1. stannite-type Cu2HgSiTe4, (100)-oriented surface, 15.2 Å thick: DFT (PBEsol) electron affinity χ 4.71 eV
2. SrNiTeO6 in P312, (11-20)-oriented surface, 10.0 Å thick: HISS (remark: doubtful: the cells may be in different spin or electronic states, so their differences needn't come from the stated change) electron affinity χ 5.36 eV
3. SrAuP in P-6m2, (11-20)-oriented surface, 8.5 Å thick: MS1 electron affinity χ 3.04 eV
4. ScSbSe2Te, point defect v_Se[0] (next to 2 Sb and 1 Sc) in a sheet, 30-atom supercell: DFT-LDA (remark: doubtful) electron affinity χ 4.43 eV
5. KSrSb in P6_3/mmc, (11-20)-oriented surface, 11.5 Å thick: HSE06 hybrid DFT electron affinity χ 2.37 eV
6. SnGe in P21, (001) surface, 15.1 Å film, hydrogen-capped: r²SCAN+D3(BJ)-ATM electron affinity χ 4.21 eV
7. wurtzite CdO in P63mc, (11-20) surface, 5.4 Å film: HSEsol electron affinity χ 4.68 eV
8. Na2HOBr in P2_1/m, (010)-oriented surface, 3.7 Å thick: DFT (PBEsol) (remark: doubtful: this method may have relaxed the cell to another structure than the given one) electron affinity χ 2.20 eV
9. ordered InP0.8Sb0.2, slab cut parallel to the (010) plane, approximately 11 Å thick, {110} in cubic notation: DFT (PBEsol) electron affinity χ 4.25 eV
10. MnPt2Se6, point defect Se_Pt[0] in a sheet, 27-atom supercell: r²SCAN+rVV10 electron affinity χ 4.94 eV
11. M-YTaO4 in C2/c, (110) surface, 9.5 Å film: r2SCAN meta-GGA electron affinity χ 1.07 eV
12. IrP2 in P21/c, (010) surface, 11.6 Å film: HSE06 hybrid DFT electron affinity χ 4.94 eV